r2SCAN meta-GGA gives an interstitial O atom at the asymmetric 53° (12 -10 -2 3)/(-4 -6 10 13) GB in hcp Ru (site at rank 118 of 161 in descending stability according to a machine-learned interatomic potential, solute atoms per area 0.77 nm⁻²) a shortest oxygen-ruthenium distance of 1.95 Å, an O solute Bader net charge of -1.00 e and a V_Voronoi(O solute) of 9.6 Å³.